DFT results

With HSE06, we obtain for rhombohedral calcium tin oxide (Ca2Sn3O8) (space group R-3m) a calculated bandgap energy of 4.2 eV.